Computed values

Crystal, Symmetry, System, Method, Calculated band gap [eV], expt.
ordered CsPbCl1.5I1.5, Pmmm, -, HSE06@PBE, 1.90, -
zinc blende gallium nitride, F-43m, +0.75% axial strain in the [001] direction, PBE0@PBE, 3.35, "unstrained GaN (β, F-43m): band gap 3.23 eV (300 K, direct)"
ordered GaTe0.25Se0.5S0.25, P3m1, -1% axial strain in the [11-20] direction, PBE0@PBE, 1.64, -
2H-SiC, P63mc, started as wurtzite, GGA-PBEsol, 2.14, band gap 3.3 eV (2H)
Ga3PAs2, P3m1, -1% axial strain in the [1-100] direction, HSE06@PBE, 1.45, -
HfZr2NbO8, I-4, -, GGA-PBE, 0.00, -
BC2N, P2221, -1.6% (010) biaxial strain, GW (G₀W₀@PBEsol), 3.54, "unstrained BC2N (phase not stated): band gap 2.1 eV (indirect, high-resolution EELS)"
BaSnTi2O6, Amm2, -, GW (G₀W₀@PBE), 3.34, -
Li2MgMn3O8, R-3m, -, GGA-PBE, 1.13, -
γ-HMnO2, P21/c, under 16 GPa, HSE06, 2.79, -
AgPAsI, Pmm2, -, RPBE, 0.00, -
ordered AlSe0.75S0.25, P3m1, -0.8% (0001) biaxial strain, HSE06@PBE, 2.00, -